DFT results

a Ga vacancy near the interface of pseudomorphic Al0.5Ga0.5N on GaN(0001), 4.1 Å into the Al0.5Ga0.5N from interface 1, the Ga face, (0001), of GaN against Al0.5Ga0.5N, at a site bonded to 4 N, Fermi level at the VBM of GaN, against α-Ga by hybrid DFT (HSE06) (remark: one site in one model; the defect moves or rebonds away from this site; a hybrid's energy for a metal is a doubtful reference; not checked against measurements) -> formation energy (charge +3) 5.78 eV, formation energy (charge +2) 6.80 eV
CH<sub>3</sub>CHOH adsorbed on Ir(111) with a precoverage of 2.9 PF<sub>3</sub> nm⁻², cell cross-section 1.03 nm^2 by optB88-vdW//rev-vdW-DF2 (remark: the same calculation in rev-vdW-DF2 missed its lab check on clean surfaces) -> formation energy (against CH4(g), H2O(g) and H2(g)) 0.96 eV, change in adsorption energy from the clean surface (positive if weaker) -0.15 eV
near-interface In_Hf in an a-HfO<sub>2</sub>/a-InGaZnO<sub>4</sub> stack, depth 1.5 Å in a-HfO<sub>2</sub> from interface 1, CN(O) = 6, E<sub>F</sub> at the a-InGaZnO<sub>4</sub> VBM, chemical potentials from tetragonal In and hcp Hf by HISS (remark: one site in one model; a hybrid's energy for a metal is a doubtful reference; not checked against measurements) -> formation energy (charge 0) 8.30 eV, formation energy (charge -1) 9.85 eV
atomic O adsorbed on Al/Cu-terminated θ-CuAl2(101) by RPBE//rev-vdW-DF2 (remark: the same calculation in rev-vdW-DF2 missed its lab check) -> formation energy (against H2O(g) and H2(g)) -1.04 eV
Al on Zr's site near the interface of amorphous ZrO2 on amorphous Al2O3, 1.3 Å into the amorphous ZrO2 from interface 1, at a site bonded to 7 O, Fermi level at the VBM of amorphous ZrO2, against fcc Al and hcp Zr by hybrid DFT (HSE06) (remark: one site in one model; not converged with the cell's size; a hybrid's energy for a metal is a doubtful reference; not checked against measurements) -> formation energy (charge +2) 0.90 eV, formation energy (charge +1) 1.99 eV, formation energy (charge 0) 4.45 eV
HCOO on acac-precovered Mo(321) (1.8 acac/nm²), 1.67 nm² cell, acac: acetylacetonate by RPBE//rev-vdW-DF2 (remark: the same calculation in rev-vdW-DF2 missed its lab check on clean surfaces; the layer has a lower arrangement that the search missed) -> formation energy (against H2O(g), CH4(g) and H2(g)) 0.80 eV
interstitial O near the interface of SiO2 on Si0.75Ge0.25(001) strained to Si, 2.5 Å into the Si0.75Ge0.25 from interface 1, bonded to 2 Si at charge 0, Fermi level at the VBM of Si0.75Ge0.25, against O2 molecules by hybrid DFT (HSE06) (remark: one site in one model; not converged with the cell's size; not checked against measurements) -> formation energy (charge 0) -3.14 eV
CHCCHCHO/Rh(100) by optB88-vdW//rev-vdW-DF2 (remark: the same calculation in rev-vdW-DF2 missed its lab check) -> formation energy (against CH4(g), H2O(g) and H2(g)) 3.53 eV
V_Mo near the a-SiO<sub>2</sub>/1L-MoS<sub>2</sub> interface, 3.1 Å into the monolayer MoS2 from interface 1, at a site bonded to 6 S, Fermi level at the VBM of monolayer MoS2, against bcc Mo by r2SCAN+rVV10 (remark: one site in one model; not checked against measurements) -> formation energy (charge +1) 7.64 eV
interstitial F in non-crystalline In-Zn oxide of metal ratio In:Zn = 1:5, site where it relaxes to a fluoride ion in the -1 charge state, d(F–Zn) = 1.96, 2.04, 2.10 Å, E<sub>F</sub> = E<sub>C</sub>, μ_F = ½E(F<sub>2</sub>) by HSE06 (relaxed in HSE06) (remark: a learned potential made the glass; not checked against measurements; one site in one model) -> formation energy (charge -1) -2.67 eV
Al(acac) adsorbed on Al/Ru-terminated RuAl(110), acac: acetylacetonate by RPBE//rev-vdW-DF2 (remark: the same calculation in rev-vdW-DF2 missed its lab check) -> formation energy (against Al(s), CH4(g), H2O(g) and H2(g)) 3.72 eV
Si vacancy near the interface of a Hf<sub>0.5</sub>Zr<sub>0.5</sub>O<sub>2</sub>/SiO<sub>2</sub> stack on Si(001), interface 1 (upper (001) face of Si, against SiO<sub>2</sub>), 1.7 Å into the Si, site coordinated by 4 Si, E<sub>F</sub> at VBM of Si, Si reference by DFT (r2SCAN) (remark: one site in one model; a nearby site is lower; a lower state of another sort isn't counted; the defect moves or rebonds away from this site; includes a wider rearrangement of the stack; not checked against measurements) -> formation energy (charge +1) 3.35 eV
interface-adjacent H interstitial in the HfO<sub>2</sub>/GaN(0001) heterostructure, 2.4 Å into the GaN from interface 2, the N face, (000-1), of GaN against HfO2, bonded to 1 N at charge +1, bonded to 3 Ga at charge -1, Fermi level at the VBM of GaN, against H2 molecules by hybrid DFT (HSE06) (remark: one site in one model; not checked against measurements) -> formation energy (charge 0) 2.88 eV, formation energy (charge -1) 4.34 eV
Al on Hf's site near the interface of monoclinic HfO2(001) on amorphous SiO2, 0.6 Å into the monoclinic HfO2 from interface 2, at a site bonded to 7 O, Fermi level at the VBM of monoclinic HfO2, against fcc Al and hcp Hf by HISS (remark: one site in one model; a hybrid's energy for a metal is a doubtful reference; not checked against measurements) -> formation energy (charge +1) 3.45 eV, formation energy (charge 0) 5.05 eV, formation energy (charge -1) 6.52 eV
Al(acac) adsorbed on Al-terminated NiAl(100), acac: acetylacetonate by optB88-vdW//rev-vdW-DF2 (remark: the same calculation in rev-vdW-DF2 missed its lab check) -> formation energy (against Al(s), CH4(g), H2O(g) and H2(g)) 1.51 eV
O_i in amorphous InGaZnO<sub>4</sub> with a low mass density of 5.53 g/cm³, at a site where it rests at charge 0 as a peroxide ion, with O bonded to Zn at 2.00 Å, In at 2.16 Å, and O bonded to Zn at 2.06 Å, Zn at 2.11 Å, In at 2.28 Å, Fermi level at the conduction band minimum, against ½O2 by hybrid DFT (HSE06) (remark: a learned potential made the glass; not checked against measurements, and a related check on crystals missed; one site in one model) -> formation energy (charge 0) 0.78 eV
O-vacancy-bound H (one per vacancy) in a-In<sub>2</sub>O<sub>3</sub> with 150 atoms per cell, averaged over sites, E<sub>F</sub> = CBM, ½O<sub>2</sub> and ½H<sub>2</sub> references by HISS (remark: a learned potential made the glass; not checked against measurements) -> formation energy (charge +1) 2.90 eV
H interstitial near the SiO<sub>2</sub>–Si(111) interface, interface 1, 2.0 Å deep in a-SiO<sub>2</sub>, charge +1 with 1 O neighbours, charge -1 with 1 Si neighbours, Fermi energy at the silicon valence-band top, H<sub>2</sub>-molecule reservoir by hybrid DFT (HSE06) (remark: one site in one model; its depth differs with its charge; not checked against measurements) -> formation energy (charge -1) 2.12 eV
Cp adsorbed on Cu(111) by optB88-vdW//rev-vdW-DF2 (remark: the same calculation in rev-vdW-DF2 missed its lab check) -> formation energy (against CH4(g) and H2(g)) 5.20 eV
Ga_Si defect near the interface of SiO<sub>2</sub> with the polar faces of GaN, 2.0 Å into the amorphous SiO2 from interface 1, the Ga face, (0001), of GaN against SiO2, at a site bonded to 4 O, Fermi level at the VBM of GaN, against α-Ga and Si by DFT (r2SCAN) (remark: one site in one model; not checked against measurements) -> formation energy (charge 0) 5.21 eV, formation energy (charge -1) 5.66 eV
H interstitial near the GeO<sub>2</sub>–Ge(111) interface, 1.2 Å into the amorphous GeO2 from interface 1, bonded to 1 O at charge +1, bonded to 1 O at charge -1, Fermi level at the VBM of Ge, against H2 molecules by hybrid DFT (HSE06) (remark: one site in one model; the H stays a proton, with its electrons on the stack's own atoms; not checked against measurements) -> formation energy (charge 0) 0.52 eV, formation energy (charge -1) 0.96 eV
Hf(NH<sub>3</sub>)I<sub>2</sub> on the mixed hafnium/nitrogen-terminated HfN (100) surface by rev-vdW-DF2 (remark: this method missed its lab check) -> formation energy (against Hf(s), HI(g), NH3(g) and H2(g)) -5.07 eV
adsorbed atomic H on Si-terminated CoSi<sub>2</sub>(111) precovered with 9.0 × 10¹⁴ Cl atoms/cm², cell cross-section 1.12 nm^2 by rev-vdW-DF2 (remark: this method missed its lab check on clean surfaces; the surface itself rearranges; may include a further rebuilding of the surface) -> formation energy (against H2(g)) -0.19 eV, change in adsorption energy from the clean surface (positive if weaker) 0.16 eV
H_i near the SiO<sub>2</sub>/Si-strained Si<sub>0.5</sub>Ge<sub>0.5</sub>(001) interface, 1.1 Å into the amorphous SiO2 from interface 2, bonded to 2 Si at charge +1, bonded to 1 Si at charge -1, Fermi level at the VBM of Si0.5Ge0.5, against H2 molecules by DFT (r2SCAN) (remark: one site in one model; its depth differs with its charge; not checked against measurements) -> formation energy (charge +1) 1.14 eV
missing Ga atom near the Al<sub>2</sub>O<sub>3</sub>/Ga-terminated GaAs(001) interface, 6.1 Å into the GaAs from interface 1, the upper cation-terminated (001) face of GaAs against Al2O3, at a site bonded to 4 As, Fermi level at the VBM of GaAs, against α-Ga by HISS (remark: one site in one model; not converged with the cell's size; a hybrid's energy for a metal is a doubtful reference; not checked against measurements) -> formation energy (charge -2) 5.34 eV, formation energy (charge -3) 6.21 eV
Si on C's site near the interface of SiO2 on 4H-SiC(1-100), 2.1 Å into the 4H-SiC from interface 2, at a site bonded to 4 Si, Fermi level at the VBM of 4H-SiC, against Si and graphite by DFT (r2SCAN) (remark: one site in one model; not checked against measurements) -> formation energy (charge +1) 4.39 eV, formation energy (charge 0) 4.48 eV
SiH2Cl adsorbed on Si-terminated TaSi2(10-12) precovered with 7.9 CH3 per nm², 1.53 nm² cell by RPBE//rev-vdW-DF2 (remark: the same calculation in rev-vdW-DF2 missed its lab check on clean surfaces; the surface itself rearranges; the layer has a lower arrangement that the search missed) -> formation energy (against SiH4(g), HCl(g) and H2(g)) -0.23 eV, change in adsorption energy from the clean surface (positive if weaker) 0.76 eV
silicon monovacancy near the interface of Al<sub>2</sub>O<sub>3</sub> with the (001) face of silicon, 0.4 Å into the Si from interface 2, the lower (001) face of Si against Al2O3, at a site bonded to 2 O + 2 Si, Fermi level at the VBM of Si, against Si by HISS (remark: one site in one model; includes a wider rearrangement of the stack; not checked against measurements) -> formation energy (charge -2) 5.40 eV
nitrogen vacancy near the Si<sub>3</sub>N<sub>4</sub>/GaN(1-100) interface, 0.5 Å into the GaN from interface 2, at a site bonded to 3 Ga + 1 Si, Fermi level at the VBM of GaN, against N2 molecules by hybrid DFT (HSE06) (remark: one site in one model; not checked against measurements) -> formation energy (charge +1) 1.88 eV, formation energy (charge 0) 4.29 eV, formation energy (charge -1) 6.73 eV, formation energy (charge -2) 10.95 eV, formation energy (charge -3) 15.02 eV
Al(CH3CH(CH2)CH3)(Me-amd) adsorbed on Al-terminated Ni2Al3(10-11), Me-amd: N,N'-dimethylacetamidinate by r2SCAN+rVV10//rev-vdW-DF2 (remark: the same calculation in rev-vdW-DF2 missed its lab check) -> formation energy (against Al(s), CH4(g), NH3(g) and H2(g)) 4.33 eV
interstitial H near the interface of ZrO2/SiO2 on Si(001), 1.3 Å into the amorphous SiO2 from interface 1, the upper (001) face of Si against SiO2, bonded to 1 O at charge +1, bonded to 1 Si at charge -1, Fermi level at the VBM of Si, against H2 molecules by HISS (remark: one site in one model; not checked against measurements) -> formation energy (charge +1) 0.53 eV
F_O defect in a-In-Ga-O (In/Ga = 1/1), averaged over sites, E<sub>F</sub> = CBM, ½F<sub>2</sub> and ½O<sub>2</sub> references by HISS (remark: a learned potential made the glass; not checked against measurements; some sites trap no further electrons) -> formation energy (charge +1) -0.41 eV